formula, symmetry, theory, ΔHf [eV per atom]
Ba3 O2 P2 S6, No. 164, DFT-PBEsol, -1.7
Cl6 Hf1 Ti1, No. 225, SevenNet-l3i5 (machine-learned potential), -1.6
Co2NbGe2, I4/mmm, vdW-DF2, 0.1
C2H8CdI2N4O2, No. 14, SevenNet-l3i5+D3(BJ) (machine-learned potential), -0.6